| crystal | space group | case | theory | remark | result | measured |
|---|---|---|---|---|---|---|
| Al5InP6 | Cm | (010) surface, 11.7 Å film | DFT-HSE06 | - | ionization energy 6.14 eV | - |
| CrTiBr3Cl3 | - | two-dimensional crystal | DFT-PBE | - | largest spin moment on one atom 2.902 μB | - |
| half-Heusler SnPtTi | F-43m, No. 216 | substitutional Ta impurity at the Ti site (Ta_{Ti}), 1 in 8 | PET-OMat-S+D3(BJ) (machine-learned potential) | - | substitution energy 1.19 eV | - |
| (100) alpha-Pd3Nb surface | - | 7.8 Å film | DFT-PBE | - | work function 4.57 eV | - |
| (010) Co4ZrCaSi4 surface | C2/m, No. 12 | 5.7 Å film | DFT-r2SCAN | doubtful: it includes the strain energy of another functional's geometry | surface energy 2.33 J/m2 | - |
| CdZnCl4 | C2/m | - | PBE+D3(BJ) | - | bulk modulus 23 GPa | - |
| Al2Ga2P3Cl3 | - | (100)-oriented film, about 10 Å thick (on the ordered crystal's own axes) | DFT (LDA) | - | electron affinity 4.48 eV | - |
| Ga3SbAs2 | P3m1, No. 156 | neutral vacant Ga site (Va_{Ga}) (site 1 of 6), 48-atom cell, from the pure elements | DFT-PBEsol | - | defect formation energy 2.86 eV | - |
| VGe3 | Pm-3n, No. 223 | neutral H interstitial defect (H_{i}), 32-atom cell, Ge-rich | DFT-PBEsol | - | defect formation energy 0.67 eV | - |
| MnZnS2 | Cm | neutral Zn interstitial, 32-atom cell, from the pure elements | AM05 | doubtful: it includes the strain energy of another functional's geometry | defect formation energy 1.80 eV | - |
| Sn3Ce | - | (111)-oriented film, about 8 Å thick, with La for the outermost Ce | DFT-r2SCAN | - | density of states within about 0.2 eV of the Fermi level 0.732 states/eV per atom; spin polarisation near the Fermi level 49.33 %; largest spin moment on one atom 0.952 μB | - |
| Cd4HgTe5 | R3m | - | MACE-MPA-0 (machine-learned potential) | - | lowest optical phonon at the zone centre (negative if imaginary) 18.62 cm⁻¹ | - |
| Ni23B6 | Fm-3m, No. 225 | substitutional Pd impurity at the Ni site (Pd_{Ni}) (next to 4 Ni), 1 in 23 | PET-OMat-S (machine-learned potential) | - | substitution energy -0.24 eV | - |
| (11-20) delta-tungsten mononitride surface | P-6m2, No. 187 | 8.6 Å film | DFT (LDA) | - | work function 4.80 eV | WN (phase not stated): work function 5 eV (capacitor top electrode material) |
| SbTe | P-3m1, No. 164 | - | PBE+D3(BJ) | - | lattice constant a 4.290 Å; lattice constant c 23.38 Å | a = 4.26, c = 23.9 Å (BiSe type) |
| C15 Zn2Mg | Fd-3m, No. 227 | neutral vacant Mg site (Va_{Mg}), 24-atom cell | DFT (LDA) | doubtful | density of states within about 0.4 eV of the Fermi level 0.247 states/eV per atom | - |
| ordered Zr2Ga0.5Al0.5C | P-6m2, No. 187 | neutral Al-on-Ga antisite defect (Al_{Ga}), 32-atom cell | DFT-PBE | - | mean outward shift of the defect site's first shell of neighbours 0.008 Å; largest shift of a host atom 0.087 Å | - |
| AlScInN3 | P3m1, No. 156 | neutral In-on-Sc antisite defect (In_{Sc}), 24-atom cell, from the pure elements | PET-OMat-S (machine-learned potential) | - | defect formation energy 4.75 eV | - |
| NbTi4N5 | R-3m, No. 166 | neutral vacant N site (Va_{N}) (site 1 of 3), 40-atom cell | DFT-PBEsol | - | density of states within about 0.4 eV of the Fermi level 0.417 states/eV per atom | - |
| ordered Ta0.5Nb0.5N | P-6, No. 174 | - | SevenNet-0 (machine-learned potential) | - | energy of formation -0.94 eV/atom | - |
| ordered Sn0.75Ge0.25O2 | Pmmm, No. 47 | substitutional F impurity at the O site (F_{O}) (site 1 of 4), 1 in 16 | SevenNet-l3i5 (machine-learned potential) | - | substitution energy -0.32 eV | - |
| wurtzite ZnSe | P63mc | (11-20) surface, 6.0 Å film | DFT-PBEsol | - | surface energy 0.40 J/m2 | ZnSe (F-43m): surface energy 0.6 J/m² ((110) face, fracture energy, fracture experiments) |
| In3NPAs | P3m1, No. 156 | substitutional Sn impurity at the In site (Sn_{In}) (next to 1 As and 3 P), 5.56% Sn | DFT-r2SCAN | - | lattice constant a 4.022 Å; lattice constant c 19.78 Å; mean distance from the doped site to its 4 nearest neighbours 2.531 Å; change in volume per atom 0.649 % | - |
| GeSi3C3Sn | P3m1, No. 156 | neutral Sn-on-Ge antisite defect (Sn_{Ge}), 32-atom cell | optB86b-vdW | - | density of states within about 0.4 eV of the Fermi level 0.142 states/eV per atom | - |